| crystal | symmetry | case | theory | result |
|---|---|---|---|---|
| AlB2Sb3 | Cmcm | - | rev-vdW-DF2 | density 4.575 g/cm³; mean distance to the nearest neighbour 2.226 Å; lattice constant a 3.914 Å; lattice constant b 21.05 Å; lattice constant c 7.293 Å; mean distance from the Sb site to its first shell of neighbours 2.195 Å |
| WVS2Se2 | P3m1 | using the WMoS2Se2 cell parameters | vdW-DF2 | calculated band gap 0.0 eV |